According to r2SCAN+rVV10, In2BiSe4 (space group No. 87) has a dE_g/dP of -119 meV/GPa, a computed dE_g/d ln V of 2.58 eV, a computed dE_g^dir/d ln V of 0.82 eV, a relative change in magnetic moment per unit volumetric strain, (dM/M)/(dV/V) of 0.31 and an incompressibility K of 21.6 GPa.

At the r2SCAN+rVV10 level, TiTeS (space group P3m1) shows a per-atom electron population of the occupied Ti(3d) states of 2.7, a barycentre of the filled part of the Ti 3d band referenced to the Fermi energy of -3.11 eV, a per-atom electron population of the occupied Te(5s) states of 1.9, a barycentre of the filled part of the Te 5s band referenced to the Fermi energy of -11.38 eV, a per-atom electron population of the occupied Te(5p) states of 4.3 and a barycentre of the filled part of the Te 5p band referenced to the Fermi energy of -2.93 eV.

At the r2SCAN+U level, InCe2Br8 (space group No. 12) shows a mh* (∥ b) of 1.3 m₀, a hole effective mass mh* at 5° from the (001) normal of 3.0 m₀ and a hole effective mass at 5° from the a axis of 7.5 m₀.

According to DFT (r2SCAN), IrY4Ge3 (space group No. 25) has a DOS(EF) (with SOC) of 0.61 per eV per atom.

At the r2SCAN+U level, CoPO4 (space group No. 33) shows a hole effective mass along the c axis of 7.3 m₀, a mh* (∥ a) of 10 m₀ and a mh* (∥ b) of 12 m₀.

At the DFT (r2SCAN) level, Ir4RhY2B4 (space group No. 69) shows a mean imaginary dielectric constant ε₂ due to interband transitions at wavelengths of 800 to 2500 nm of 22.

At the DFT (r2SCAN) level, InIrY4 (space group No. 216) shows a μ0M of 0.018 T and a degree of spin polarisation at the Fermi energy of -3 %.

At the DFT (r2SCAN) level, Li4AgCl5 (space group P3m1) shows a Li–Cl nearest-neighbor distance of 2.36 Å and an Ag–Cl nearest-neighbor distance of 2.54 Å.

According to DFT (r2SCAN), Rh3Mg3Sb (space group No. 166) has a mean imaginary dielectric constant ε₂ due to interband transitions at wavelengths of 800 to 2500 nm of 31.

At the r2SCAN+SOC level, BiRb3Cl6 (space group No. 14) shows a spin-orbit-induced spin splitting in the valence band of 0.00 meV, a linear spin-splitting coefficient for holes of 0.00 eV Å, an energy separation of the spin-split conduction bands of 0.00 meV and a CB spin-splitting coefficient α of 0.00 eV Å.

At the DFT (r2SCAN) level, Zn8MgSr3 (space group No. 160) shows a closest Zn–Zn contact distance of 2.74 Å, a Mg–Zn nearest-neighbor distance of 3.14 Å and a Sr–Zn nearest-neighbor distance of 3.21 Å.

According to DFT (r2SCAN), AuScGe (space group No. 189) has a mean Bader atomic volume of scandium of 11.4 Å3, a mean Bader atomic volume of gold of 23.3 Å3 and a mean Bader atomic volume of germanium of 20.0 Å3.